Crystal & Symmetry & System & Theory & Remark & Result \\
\hline
low-cristobalite SiO2 (101) facet terminated by single silanols at 4.9/nm² & - & N atom (in C7H11NZr; bonded to 2 C and Zr; accepting an H bond from O) of the adsorbed product of the step O-Zr(C5H5)(NMe2)2* + H → O-Zr(C5H5)(NMe2)* + HNMe2 (earlier: ZrCp(NMe2)3 binds at O-H and loses NMe2 as HNMe2), θ = 0.61 nm⁻² & PBEsol ΔSCF on r2SCAN+rVV10 geometries & not checked against measurements; the product may have lower forms & core-level N 1s binding-energy shift (relative to N bonded to 2 C and Zr in gaseous ZrCp(NMe2)3, a mean over 3 such atoms) 0.15 eV \\
monoclinic hafnium(IV) oxide & - & nearest-neighbor La_{Hf}–Y_{Hf} pair, charge -1, spin 1/2, about C1 symmetry, nucleus: La with 7 O at 2.24 to 2.44 Å, part of the defect, 2.3 Å from the atom with the most spin & PBEsol on HSE06 geometries & this charge is never the stable one & net spin on the atom (in its Voronoi cell) 0.037 electrons \\
amorphous In-Ga-Zn oxide (In:Ga:Zn = 1:4:1) & - & O atom (bonded to 3 Ga; 2.74 Å from the defect) at an O vacancy (charge +2; the missing O was bonded to 2 Ga and 2 Zn; nearest metals Ga at 2.0 Å, Zn at 2.4 Å, Ga at 2.8 Å, Zn at 2.9 Å and Zn at 3.3 Å) & DFT-r2SCAN & not checked against measurements; a learned potential made the glass; without the cell's charged background, about 0.2 eV higher per unit of positive charge; with the core hole its sign may differ & initial-state O 1s binding-energy shift (relative to its element's mean in the defect-free film) 0.71 eV; initial-state O 1s binding-energy shift (relative to the same atom without the defect) 0.37 eV \\
diamond-cubic Ge & Fd-3m & interstitial P, charge -1 & DFT-PBEsol & rough, as its electronic state depends on the k-points; the host's gap nearly or wholly closes in this functional; rough, as an atom is too loosely held to be harmonic; sensitive to a small gap between the defect's levels & stretching force constant between P and Ge (the 2 nearest Ge) 9.9 eV/Å²; stretching force constant between P and Ge (the 3rd to 4th nearest Ge) 1.4 eV/Å²; stretching force constant between P and Ge (the 5th to 6th nearest Ge) 0.9 eV/Å² \\